Relaxed structures from a DFT study of As on Zn's site in MgZn3Se4 (P-43m)

They can include metastable forms and reference structures, such as a clean host or a free molecule. Learned potentials proposed many of the starting structures, and made any amorphous part.

A periodic cell (AsMg6Se24Zn17, charge +3), relaxed in r2SCAN:
48
Lattice="-5.7376 -5.7376 5.7376 -5.7376 5.7376 5.7376 -5.7376 0 -11.4751" pbc="T T T"
Se -7.183 1.539 -7.259
Zn -8.538 -2.724 -5.82
Mg -5.655 -0.016 -5.703
Zn -8.683 3.018 -5.653
Se -7.184 -1.457 -4.276
Se -9.999 1.476 -4.289
Se -10.032 -4.201 -4.214
Se -12.922 -1.516 -4.221
Zn -8.519 0.079 -2.97
As -11.478 -2.849 -2.869
Zn -2.869 -0.018 -2.868
Zn -11.477 2.868 -2.869
Zn -14.432 0.078 -2.767
Zn -5.734 2.858 -2.812
Se -7.177 -4.257 -1.477
Se -10.035 -1.515 -1.512
Se -4.257 -1.473 -1.475
Se -7.23 1.454 -1.453
Se -10.024 4.232 -1.455
Se -12.956 1.477 -1.447
Mg -5.735 -0.021 -0.022
Mg -0.086 -0.015 -0.031
Zn -8.6 2.856 0.03
Zn -8.517 -3 0.096
Mg -11.536 0.04 0.06
Se -7.221 -1.461 1.446
Se -10.022 -4.254 1.502
Se -12.949 -1.451 1.514
Se -9.99 1.438 1.46
Se -4.3 1.482 1.474
Se -7.221 4.263 1.476
Zn -2.937 -0.078 2.703
Zn -5.742 -2.881 2.808
Zn -8.606 -0.021 2.869
Zn -11.414 2.859 2.859
Zn -5.799 2.86 2.877
Zn -14.279 -0.079 3.034
Se -7.19 -4.255 4.234
Se -4.266 -1.449 4.224
Se -9.996 -1.46 4.291
Se -7.223 1.438 4.279
Se -4.296 4.283 4.276
Zn -8.701 -3.002 5.633
Mg -5.683 0.037 5.681
Zn -8.614 2.857 5.705
Mg -11.481 -0.02 5.761
Se -9.983 1.454 7.19
Se -7.193 4.233 7.194

A periodic cell (AsMg6Se24Zn17, charge +1), relaxed in r2SCAN:
48
Lattice="-5.7376 -5.7376 5.7376 -5.7376 5.7376 5.7376 -5.7376 0 -11.4751" pbc="T T T"
Se -7.324 1.393 -7.129
Zn -8.566 -2.825 -5.768
Mg -5.713 -0.009 -5.699
Zn -8.668 2.917 -5.685
Se -9.925 -4.341 -4.326
Se -7.202 -1.464 -4.255
Se -10.028 1.48 -4.244
Zn -2.881 -0.011 -2.864
Zn -8.554 0.06 -2.895
Zn -11.486 2.893 -2.858
As -11.486 -2.865 -2.847
Zn -5.726 -2.864 -2.848
Se -7.205 -4.256 -1.459
Se -4.278 -1.455 -1.453
Se -12.94 1.475 -1.47
Se -7.202 1.498 -1.459
Se -10.016 4.276 -1.456
Se -9.912 -1.38 -1.379
Mg -11.494 0.048 0.046
Mg -5.747 0.014 -0.002
Mg -0.055 -0.01 -0.02
Zn -8.608 2.879 0.011
Zn -8.554 -2.893 0.068
Se -10.009 -4.26 1.484
Se -12.935 -1.474 1.471
Se -1.483 -1.468 1.476
Se -7.198 -1.437 1.491
Se -10.004 1.491 1.481
Se -4.289 1.483 1.476
Se -7.214 4.284 1.471
Zn -2.944 -0.051 2.826
Zn -11.464 -2.862 2.88
Zn -5.763 -2.869 2.871
Zn -14.293 -0.046 2.927
Zn -8.611 0.02 2.877
Zn -5.768 2.875 2.867
Se -7.227 -4.259 4.266
Se -4.296 -1.481 4.286
Se -10.027 -1.435 4.262
Se -7.218 1.486 4.279
Se -4.294 4.275 4.277
Zn -8.677 -2.899 5.686
Mg -5.73 0.04 5.721
Zn -8.622 2.872 5.74
Mg -11.483 0.013 5.752
Se -7.312 -1.395 7.146
Se -10.024 1.491 7.215
Zn -8.672 0.054 8.656

A periodic cell (AsMg6Se24Zn17, charge -1), relaxed in r2SCAN with forces of up to 0.13 eV/Å left:
48
Lattice="-5.7376 -5.7376 5.7376 -5.7376 5.7376 5.7376 -5.7376 0 -11.4751" pbc="T T T"
Se -7.385 1.309 -7.104
Zn -8.6 -2.8 -5.754
Zn -8.681 2.897 -5.783
Mg -5.713 0.005 -5.741
Se -9.824 -4.402 -4.311
Se -7.203 -1.443 -4.261
Se -10.06 1.528 -4.291
Se -4.264 1.405 -4.2
Zn -8.528 0.171 -2.954
Zn -11.498 2.906 -2.854
Zn -5.738 -2.804 -2.837
Zn -2.838 -0.006 -2.794
As -10.949 -3.216 -2.313
Se -12.983 1.519 -1.488
Se -7.142 1.569 -1.477
Se -9.972 4.278 -1.493
Se -4.304 -1.415 -1.415
Se -9.704 -1.094 -1.278
Zn -9.175 -3.433 -0.568
Mg -0.05 0.044 0.031
Mg -11.483 0.119 -0.006
Zn -8.612 2.875 0.005
Mg -5.848 -0.012 0.074
Se -12.848 -1.55 1.351
Se -7.281 -1.515 1.468
Se -1.512 -1.432 1.494
Se -10.014 1.541 1.513
Se -4.335 1.502 1.46
Se -7.22 4.286 1.493
Zn -14.173 -0.143 2.81
Zn -8.543 0.005 2.83
Zn -3.009 -0.019 2.843
Zn -11.395 -2.828 2.865
Zn -5.833 -2.779 2.888
Zn -5.753 2.889 2.901
Se -12.881 1.393 4.216
Se -7.246 -4.22 4.331
Se -4.345 -1.451 4.327
Se -10.018 -1.39 4.257
Se -7.236 1.521 4.289
Zn -8.651 -2.76 5.771
Mg -11.461 0.018 5.797
Mg -5.854 0.005 5.795
Zn -8.644 2.897 5.75
Se -7.301 -1.426 7.22
Se -10.067 1.56 7.238
Zn -8.643 0.039 8.527
Se -10.048 -1.398 10.008

A periodic cell (AsMg6Se24Zn17, charge -3), relaxed in r2SCAN:
48
Lattice="-5.7376 -5.7376 5.7376 -5.7376 5.7376 5.7376 -5.7376 0 -11.4751" pbc="T T T"
Se -7.322 1.417 -7.296
Zn -8.572 2.873 -5.863
Zn -8.616 -3.022 -5.77
Mg -5.773 0.104 -5.839
Mg -11.443 5.691 -5.704
Se -7.185 -1.473 -4.409
Se -10.075 1.548 -4.41
Se -10.029 -4.297 -4.334
Se -4.328 1.283 -4.083
Zn -8.347 0.353 -3.207
Zn -5.817 -2.87 -2.889
Zn -11.496 2.864 -2.877
Zn -2.94 -0.116 -2.697
Se -7.243 -4.302 -1.472
As -10.735 -2.333 -1.516
Se -12.896 1.396 -1.524
Se -7.043 1.836 -1.546
Se -10.044 4.304 -1.512
Se -4.411 -1.538 -1.359
Se -8.981 -0.589 -1.188
Mg -11.367 -0.228 -0.176
Zn -8.984 -3.106 -0.1
Mg -6.173 -0.102 -0.107
Zn -8.689 2.879 -0.034
Se -12.987 -1.425 1.419
Se -4.462 1.339 1.371
Se -1.537 -1.498 1.461
Se -10.085 1.475 1.465
Se -7.286 4.254 1.518
Se -7.325 -1.635 1.574
Zn -11.336 -2.656 2.735
Zn -14.382 0.039 2.764
Zn -8.596 0.038 2.835
Zn -5.743 2.82 2.831
Zn -2.995 -0.018 2.86
Zn -5.835 -2.916 2.969
Se -4.312 4.265 4.194
Se -4.314 -1.536 4.292
Se -9.981 -1.369 4.295
Se -7.224 1.475 4.29
Se -7.276 -4.353 4.366
Zn -8.692 -2.88 5.798
Mg -5.832 -0.107 5.776
Mg -11.557 -0.011 5.758
Zn -8.683 2.809 5.783
Se -7.259 -1.57 7.203
Se -10.089 1.439 7.257
Zn -8.57 -0.065 8.513

A periodic cell (AsMg6Se24Zn17, charge -2, atomic moments summing to 0.5 μB), relaxed in r2SCAN:
48
Lattice="-5.7376 -5.7376 5.7376 -5.7376 5.7376 5.7376 -5.7376 0 -11.4751" pbc="T T T"
Se -7.413 1.324 -7.204
Se -10.036 -1.511 -7.13
Mg -5.742 0.077 -5.806
Zn -8.662 2.849 -5.823
Mg -11.462 -5.699 -5.677
Zn -8.599 -2.949 -5.72
Se -9.994 -4.257 -4.266
Se -7.17 -1.45 -4.336
Se -10.08 1.518 -4.317
Se -4.276 1.385 -4.163
Zn -8.448 0.226 -3.065
Zn -5.753 -2.834 -2.883
Zn -11.511 2.896 -2.854
Zn -2.882 -0.043 -2.768
As -11.075 -2.617 -1.7
Se -12.94 1.44 -1.513
Se -7.09 1.666 -1.533
Se -9.997 4.305 -1.521
Se -4.34 -1.473 -1.401
Se -9.222 -0.888 -1.109
Zn -9.126 -3.367 -0.491
Mg -11.404 -0.083 -0.165
Mg -5.941 -0.039 0.018
Zn -8.641 2.874 -0.033
Se -12.915 -1.498 1.345
Se -4.379 1.443 1.423
Se -1.52 -1.465 1.464
Se -10.051 1.503 1.461
Se -7.251 4.266 1.497
Se -7.236 -1.538 1.565
Zn -14.316 -0.027 2.7
Zn -11.376 -2.726 2.808
Zn -3.028 -0.064 2.831
Zn -8.561 0.032 2.826
Zn -5.75 2.863 2.879
Zn -5.799 -2.826 2.957
Se -12.924 1.386 4.188
Se -7.246 -4.29 4.335
Se -10 -1.37 4.275
Se -7.23 1.504 4.296
Zn -8.662 -2.83 5.753
Mg -5.839 -0.057 5.775
Mg -11.512 0.01 5.779
Zn -8.668 2.845 5.774
Se -7.275 -1.519 7.19
Se -10.075 1.489 7.257
Zn -8.604 -0.043 8.514
Se -10.057 -1.429 9.986

A periodic cell (AsMg6Se24Zn17, atomic moments summing to 0.5 μB), relaxed in r2SCAN with forces of up to 0.14 eV/Å left:
48
Lattice="-5.7376 -5.7376 5.7376 -5.7376 5.7376 5.7376 -5.7376 0 -11.4751" pbc="T T T"
Se -7.469 1.322 -7.099
Zn -8.561 -2.8 -5.783
Mg -5.732 0.052 -5.767
Zn -8.722 2.917 -5.718
Se -9.86 -4.389 -4.39
Se -7.178 -1.44 -4.279
Se -10.068 1.487 -4.258
Se -12.959 -1.496 -4.21
Zn -5.74 -2.857 -2.858
Zn -2.892 0.004 -2.868
Zn -8.539 0.102 -2.938
Zn -11.504 2.894 -2.857
As -11.139 -3.223 -2.486
Se -7.212 -4.255 -1.47
Se -4.295 -1.445 -1.458
Se -12.97 1.483 -1.499
Se -7.186 1.534 -1.486
Se -10.015 4.289 -1.477
Se -9.823 -1.28 -1.353
Zn -8.541 -2.842 0.046
Mg -5.772 0.029 -0.01
Mg -0.081 0.012 -0.02
Mg -11.51 0.064 0.004
Zn -8.618 2.888 -0.004
Se -12.92 -1.498 1.427
Se -4.315 1.502 1.445
Se -9.991 -4.244 1.451
Se -7.179 -1.434 1.515
Se -1.512 -1.45 1.481
Se -10.015 1.497 1.47
Se -7.224 4.288 1.467
Zn -3.027 -0.056 2.821
Zn -5.77 -2.89 2.903
Zn -11.435 -2.846 2.853
Zn -14.275 -0.061 2.876
Zn -8.618 0.032 2.875
Zn -5.764 2.876 2.872
Se -7.273 -4.245 4.28
Se -4.35 -1.481 4.31
Se -10.022 -1.428 4.265
Se -7.228 1.494 4.283
Mg -11.488 0.021 5.744
Zn -8.637 2.881 5.742
Zn -8.618 -2.793 5.764
Mg -5.829 -0.011 5.787
Se -10.04 1.497 7.212
Zn -8.629 -0.005 8.554
Se -10.061 -1.425 9.998

A periodic cell (AsMg6Se24Zn17, charge +2, atomic moments summing to 0.7 μB), relaxed in r2SCAN with forces of up to 0.11 eV/Å left:
48
Lattice="-5.7376 -5.7376 5.7376 -5.7376 5.7376 5.7376 -5.7376 0 -11.4751" pbc="T T T"
Se -7.262 1.441 -7.187
Zn -8.547 -2.794 -5.801
Mg -5.672 -0.019 -5.708
Zn -8.66 2.95 -5.684
Se -9.948 -4.3 -4.302
Se -7.184 -1.47 -4.28
Se -10.008 1.468 -4.276
As -11.476 -2.873 -2.871
Zn -2.87 -0.032 -2.872
Zn -8.533 0.055 -2.942
Zn -11.468 2.882 -2.873
Zn -5.731 2.856 -2.838
Se -7.185 -4.264 -1.474
Se -4.265 -1.475 -1.468
Se -12.933 1.469 -1.472
Se -7.217 1.464 -1.46
Se -10.007 4.25 -1.462
Se -9.955 -1.445 -1.445
Mg -11.505 0.037 0.043
Mg -5.738 -0.012 -0.019
Mg -0.06 -0.021 -0.043
Zn -8.603 2.859 0.018
Zn -8.546 -2.958 0.067
Se -10.011 -4.267 1.494
Se -12.933 -1.469 1.481
Se -7.206 -1.463 1.456
Se -9.992 1.454 1.468
Se -4.29 1.47 1.468
Se -7.209 4.262 1.467
Zn -5.742 -2.881 2.832
Zn -2.923 -0.069 2.759
Zn -8.609 -0.021 2.866
Zn -11.439 2.86 2.867
Zn -5.775 2.854 2.866
Zn -14.283 -0.06 2.959
Se -7.202 -4.269 4.235
Se -4.271 -1.47 4.246
Se -10.011 -1.461 4.279
Se -7.218 1.447 4.266
Se -4.285 4.268 4.267
Zn -8.672 -2.964 5.661
Mg -5.7 0.032 5.69
Zn -8.605 2.853 5.712
Mg -11.478 -0.009 5.754
Se -7.257 -1.451 7.177
Se -9.994 1.465 7.191
Se -7.195 4.244 7.189
Zn -8.671 0.056 8.67

A periodic cell (AsMg6Se24Zn17, charge -2, atomic moments summing to 0.5 μB), relaxed in r2SCAN with forces of up to 0.10 eV/Å left:
48
Lattice="-5.7376 -5.7376 5.7376 -5.7376 5.7376 5.7376 -5.7376 0 -11.4751" pbc="T T T"
Se -7.204 -1.48 -9.938
Zn -8.613 -0.043 -8.46
Se -7.198 1.463 -7.227
Se -10.022 -1.511 -7.08
Se -10.047 4.25 -7.091
Mg -5.759 -0.004 -5.8
Zn -8.577 2.755 -5.74
Mg -11.477 -5.682 -5.629
Zn -8.581 -2.92 -5.608
Mg -11.514 -0.121 -5.523
Se -9.829 -4.427 -4.219
As -12.049 -2.585 -4.153
Se -7.151 -1.464 -4.227
Se -9.985 1.42 -4.198
Zn -2.845 -0.115 -2.983
Zn -11.442 2.849 -2.851
Zn -8.602 -0.081 -2.755
Zn -14.535 0.236 -2.567
Se -9.961 -1.569 -1.477
Se -4.21 -1.516 -1.476
Se -7.132 1.435 -1.482
Se -12.861 1.494 -1.356
Se -9.946 4.225 -1.442
Zn -8.559 -2.866 -0.04
Mg -11.357 -0.111 -0.014
Mg -5.691 -0.045 -0.008
Zn -8.545 2.798 -0.008
Se -9.949 -4.347 1.398
Se -12.874 -1.563 1.447
Se -7.112 4.204 1.408
Se -7.216 -1.43 1.472
Se -9.966 1.436 1.487
Se -4.274 1.371 1.531
Zn -11.384 -2.929 2.813
Zn -14.195 -0.097 2.903
Zn -8.606 -0.034 2.944
Zn -11.453 2.827 2.877
Zn -5.695 2.855 2.896
Zn -5.833 -2.759 2.954
Se -7.179 -4.434 4.134
Se -9.919 -1.649 4.241
Se -12.811 1.388 4.33
Se -7.133 1.453 4.29
Mg -11.239 -0.084 5.766
Zn -8.543 2.828 5.776
Zn -8.301 -3.196 5.947
Se -8.015 -0.785 6.912
Se -10.114 1.656 7.29

A periodic cell (AsMg6Se24Zn17, charge -1), relaxed in r2SCAN with forces of up to 0.14 eV/Å left:
48
Lattice="-5.7376 -5.7376 5.7376 -5.7376 5.7376 5.7376 -5.7376 0 -11.4751" pbc="T T T"
Mg -5.792 0.055 -11.413
Se -7.593 1.288 -7.073
Mg -5.558 0.27 -6.006
Zn -8.539 -2.763 -5.732
Zn -8.755 2.917 -5.731
Se -7.066 -1.353 -4.374
Se -9.812 -4.373 -4.326
Se -10.085 1.476 -4.253
Zn -8.518 0.051 -2.991
Zn -5.761 -2.81 -2.909
Zn -2.868 -0.009 -2.832
Zn -11.519 2.855 -2.844
As -11.05 -3.408 -2.273
Se -7.185 -4.25 -1.493
Se -4.294 -1.452 -1.456
Se -12.993 1.475 -1.476
Se -7.19 1.51 -1.503
Se -9.966 4.231 -1.516
Se -9.755 -1.31 -1.362
Mg -11.473 0.017 -0.052
Zn -8.546 -2.874 0.046
Mg -5.791 0.009 -0.012
Zn -8.61 2.865 -0.008
Se -12.891 -1.537 1.386
Se -4.358 1.5 1.437
Se -9.948 -4.251 1.512
Se -7.189 -1.432 1.539
Se -1.524 -1.446 1.506
Se -10.03 1.492 1.456
Se -7.227 4.291 1.46
Zn -11.444 -2.86 2.85
Zn -3.075 -0.053 2.827
Zn -5.806 -2.881 2.937
Zn -14.233 -0.087 2.855
Zn -8.639 0.035 2.876
Zn -5.774 2.891 2.882
Se -7.275 -4.254 4.33
Se -4.369 -1.503 4.327
Se -10.051 -1.424 4.252
Se -7.247 1.507 4.276
Mg -11.488 0.035 5.742
Zn -8.651 -2.765 5.772
Mg -5.862 -0.013 5.785
Zn -8.64 2.891 5.753
Se -7.317 -1.426 7.212
Se -10.078 1.533 7.221
Zn -8.666 0.01 8.536
Se -10.104 -1.398 10.015

A periodic cell (AsMg6Se24Zn17, charge -3), relaxed in r2SCAN:
48
Lattice="-5.7376 -5.7376 5.7376 -5.7376 5.7376 5.7376 -5.7376 0 -11.4751" pbc="T T T"
Se -7.328 1.415 -7.29
Se -10.017 -1.52 -7.143
Mg -5.778 0.114 -5.818
Zn -8.578 2.86 -5.846
Zn -8.597 -3.02 -5.745
Mg -11.456 5.696 -5.715
Se -7.182 -1.465 -4.38
Se -10.057 1.533 -4.365
Se -10.012 -4.329 -4.344
Se -4.292 1.345 -4.132
Zn -8.378 0.293 -3.122
Zn -5.794 -2.859 -2.897
Zn -11.492 2.866 -2.861
Zn -2.921 -0.08 -2.736
As -10.913 -2.338 -1.663
Se -7.238 -4.32 -1.509
Se -12.895 1.401 -1.513
Se -7.042 1.773 -1.53
Se -10.039 4.296 -1.486
Se -4.391 -1.506 -1.382
Se -9.015 -0.711 -1.12
Zn -9.159 -3.257 -0.406
Mg -11.382 -0.249 -0.18
Mg -6.079 -0.08 -0.034
Zn -8.675 2.848 -0.025
Se -12.976 -1.459 1.425
Se -4.421 1.381 1.385
Se -1.527 -1.489 1.475
Se -10.083 1.462 1.469
Se -7.278 4.255 1.507
Se -7.264 -1.576 1.62
Zn -11.348 -2.681 2.763
Zn -14.383 -0.008 2.75
Zn -5.741 2.838 2.841
Zn -8.572 0.037 2.852
Zn -2.991 -0.017 2.861
Zn -5.808 -2.864 2.995
Se -4.305 4.266 4.207
Se -10.008 -1.353 4.295
Se -7.219 1.501 4.307
Se -7.269 -4.331 4.36
Zn -8.69 -2.845 5.768
Mg -5.824 -0.085 5.786
Mg -11.557 0.015 5.777
Zn -8.68 2.843 5.783
Se -7.284 -1.54 7.184
Se -10.086 1.473 7.262
Zn -8.583 -0.046 8.517

A periodic cell (AsMg6Se24Zn17, charge -3), relaxed in r2SCAN with forces of up to 0.12 eV/Å left:
48
Lattice="-5.7376 -5.7376 5.7376 -5.7376 5.7376 5.7376 -5.7376 0 -11.4751" pbc="T T T"
Se -7.372 1.417 -7.265
Se -10.002 -1.509 -7.141
Mg -5.747 0.178 -5.824
Zn -8.615 2.865 -5.81
Zn -8.566 -2.998 -5.747
Mg -11.443 5.712 -5.716
Se -9.985 -4.318 -4.356
Se -7.146 -1.447 -4.393
Se -10.063 1.511 -4.336
Se -4.262 1.373 -4.123
Zn -8.387 0.239 -3.104
Zn -5.79 -2.865 -2.904
Zn -11.489 2.871 -2.854
Zn -2.91 -0.077 -2.737
As -11.013 -2.41 -1.657
Se -7.242 -4.315 -1.511
Se -12.888 1.399 -1.513
Se -7.065 1.744 -1.525
Se -10.044 4.309 -1.48
Se -4.378 -1.512 -1.39
Se -9.054 -0.774 -1.111
Zn -9.187 -3.26 -0.451
Mg -11.403 -0.283 -0.188
Mg -6.04 -0.072 -0.026
Zn -8.688 2.847 -0.021
Se -12.982 -1.47 1.438
Se -4.411 1.398 1.384
Se -1.516 -1.484 1.47
Se -10.088 1.452 1.461
Se -7.276 4.254 1.5
Se -7.238 -1.556 1.621
Zn -11.363 -2.7 2.784
Zn -14.382 -0.007 2.753
Zn -8.574 0.036 2.842
Zn -2.991 -0.02 2.841
Zn -5.74 2.845 2.842
Zn -5.792 -2.848 2.996
Se -4.303 4.272 4.208
Se -10.014 -1.351 4.292
Se -7.219 1.503 4.297
Se -7.257 -4.319 4.355
Zn -8.686 -2.834 5.756
Mg -5.82 -0.076 5.777
Mg -11.556 0.022 5.776
Zn -8.671 2.838 5.782
Se -7.283 -1.53 7.173
Se -10.083 1.477 7.261
Zn -8.579 -0.043 8.515

A periodic cell (AsMg12Se48Zn35, charge +3), relaxed in r2SCAN:
96
Lattice="5.7376 11.4751 5.7376 5.7376 5.7376 -11.4751 -5.7376 11.4751 -5.7376" pbc="T T T"
Se 1.44 18.755 -15.68
Zn 2.971 17.108 -14.176
Se 4.261 12.946 -12.941
Se 1.454 15.709 -12.923
Se 4.266 24.413 -12.938
Zn 2.896 14.345 -11.442
Mg 0.062 17.188 -11.438
Zn 2.963 19.937 -11.351
Se 4.28 9.971 -9.964
Se 1.467 12.94 -10.008
Se 7.188 12.994 -10.018
Se -1.478 15.766 -10.03
Se 4.282 15.761 -10.01
Se 1.449 18.671 -9.966
Se 4.259 21.497 -10.019
As 5.739 8.637 -8.603
Zn -0.007 14.374 -8.607
Zn 5.744 14.401 -8.593
Zn 2.883 17.191 -8.591
Zn 0.01 20.096 -8.553
Zn 5.733 20.064 -8.615
Zn 2.85 22.95 -8.599
Zn 5.737 25.775 -8.609
Zn 2.782 11.608 -8.455
Se 4.294 7.272 -7.276
Se 7.191 9.972 -7.251
Se 1.433 10.027 -7.205
Se -1.495 12.962 -7.205
Se 4.284 12.999 -7.186
Se 1.465 15.747 -7.209
Se 7.217 15.771 -7.209
Se 4.263 18.691 -7.218
Se 1.475 21.491 -7.195
Se 7.215 21.504 -7.213
Se 4.27 24.409 -7.214
Zn 8.499 19.943 -5.87
Zn 8.589 14.346 -5.767
Zn -2.774 14.519 -5.849
Mg 5.707 17.21 -5.761
Mg 11.417 17.192 -5.778
Zn 2.881 25.808 -5.757
Mg -0.028 11.511 -5.716
Mg 5.673 11.528 -5.695
Zn 2.854 14.387 -5.706
Mg 0.04 17.245 -5.741
Zn 2.866 20.077 -5.742
Mg 5.723 22.943 -5.736
Zn 2.777 8.778 -5.62
Se 1.481 7.221 -4.284
Se -1.491 10.02 -4.264
Se 1.481 12.942 -4.274
Se 7.22 12.94 -4.292
Se 10.032 15.712 -4.292
Se -1.428 15.752 -4.262
Se 4.273 15.759 -4.265
Se 1.473 18.707 -4.256
Se 7.169 18.702 -4.275
Se 4.249 21.498 -4.271
Se 4.29 10.029 -4.227
Zn 8.508 17.103 -3.041
Zn 2.903 5.777 -2.87
Zn 5.737 14.345 -2.896
Zn 0.071 14.353 -2.865
Zn 2.869 17.228 -2.879
Zn 0.011 20.104 -2.864
Zn 5.675 20.102 -2.871
Zn 2.847 22.965 -2.888
Zn 0.012 8.626 -2.848
Zn 2.878 11.517 -2.835
Se 1.452 4.301 -1.514
Se 4.276 7.216 -1.454
Se 1.484 10.018 -1.475
Se -1.429 12.955 -1.463
Se 4.295 12.966 -1.468
Se 1.497 15.751 -1.469
Se 7.228 15.759 -1.479
Se 4.259 18.696 -1.465
Se 1.475 21.51 -1.451
Mg 0.06 5.795 -0.044
Zn 2.891 8.643 -0.007
Mg 0.048 11.475 0.02
Mg 5.74 11.481 -0.001
Zn 2.885 14.345 -0.002
Mg 0.021 17.203 -0.014
Mg 5.739 17.229 -0.024
Zn 2.851 20.074 -0.005
Se 4.281 15.763 1.446
Se 4.283 10.011 1.47
Se 1.485 12.961 1.474
Se 7.212 12.96 1.45
Se 1.47 18.677 1.463
Zn 2.967 5.867 2.72
Zn 2.873 11.468 2.837
Zn 5.74 14.356 2.809
Zn 2.886 17.213 2.838
Se 4.293 12.949 4.23

A periodic cell (AsMg12Se48Zn35, charge +1), relaxed in r2SCAN:
96
Lattice="5.7376 11.4751 5.7376 5.7376 5.7376 -11.4751 -5.7376 11.4751 -5.7376" pbc="T T T"
Se 4.26 12.941 -12.946
Se 1.465 15.742 -12.946
Zn 2.869 14.342 -11.476
Mg 0.023 17.171 -11.429
Zn 2.927 20.036 -11.414
Se 4.188 10.076 -10.06
Se 1.457 12.951 -10.016
Se -1.483 15.73 -9.995
Se 4.265 15.743 -10.015
Se 1.467 18.679 -9.998
Se 4.28 21.488 -9.993
As 5.744 8.594 -8.597
Zn 2.811 11.533 -8.555
Zn -0.002 14.343 -8.607
Zn 5.731 14.355 -8.613
Zn 2.873 17.198 -8.606
Zn -0.003 20.073 -8.589
Zn 5.733 20.062 -8.605
Zn 2.862 22.949 -8.6
Zn 5.731 25.805 -8.606
Se 1.456 10.005 -7.205
Se -1.46 12.933 -7.22
Se 4.272 12.952 -7.204
Se 1.469 15.735 -7.213
Se 7.2 15.744 -7.21
Se 4.264 18.673 -7.211
Se 1.467 21.476 -7.208
Se 7.194 21.483 -7.215
Se 4.265 24.419 -7.203
Se 4.164 7.139 -7.119
Se 7.3 10.082 -7.142
Zn -2.8 14.39 -5.793
Zn 8.551 20.037 -5.786
Zn 2.803 8.654 -5.668
Mg -0.001 11.48 -5.731
Mg 5.709 11.513 -5.694
Zn 2.859 14.345 -5.733
Zn 8.593 14.345 -5.748
Mg 0.016 17.214 -5.748
Mg 5.723 17.202 -5.742
Zn 2.866 20.072 -5.746
Mg 5.727 22.945 -5.738
Se 1.449 7.193 -4.253
Se -1.455 9.99 -4.277
Se 4.269 10.003 -4.256
Se -4.163 12.875 -4.344
Se 1.471 12.938 -4.27
Se 7.21 12.955 -4.26
Se -1.447 15.747 -4.27
Se 4.263 15.735 -4.269
Se 10.001 15.741 -4.267
Se 1.472 18.677 -4.275
Se 7.192 18.676 -4.267
Se 4.263 21.474 -4.274
Zn 2.868 5.734 -2.864
Zn -0.004 8.602 -2.861
Zn 2.856 11.469 -2.86
Zn 0.02 14.34 -2.868
Zn 5.713 14.332 -2.861
Zn 2.862 17.204 -2.876
Zn 8.541 17.151 -2.897
Zn -2.802 17.275 -2.916
Zn 0.01 20.078 -2.886
Zn 5.715 20.079 -2.868
Zn 2.865 22.943 -2.882
Zn -2.8 11.418 -2.822
Se 1.467 4.263 -1.471
Se 4.265 7.197 -1.465
Se 1.466 9.996 -1.471
Se -1.449 12.941 -1.46
Se 4.26 12.93 -1.466
Se 1.472 15.739 -1.472
Se 7.181 15.724 -1.455
Se -1.45 18.694 -1.46
Se 4.263 18.673 -1.474
Se 1.481 21.471 -1.481
Mg 0.033 5.776 -0.033
Zn 2.876 8.611 -0.009
Mg 0.017 11.464 0.008
Mg 5.734 11.466 -0.003
Zn 2.865 14.334 -0.007
Zn 8.596 14.33 0.006
Mg 0.014 17.207 0
Mg 5.722 17.21 0.002
Zn 2.869 20.069 -0.006
Se 1.471 7.217 1.468
Se 4.271 10 1.466
Se 1.469 12.942 1.47
Se 7.196 12.936 1.469
Se 4.264 15.734 1.466
Se 1.47 18.682 1.471
Zn 2.864 11.461 2.856
Zn 5.733 14.34 2.856
Zn 2.869 17.203 2.86
Se 4.266 12.938 4.262
Mg 5.714 11.433 5.697
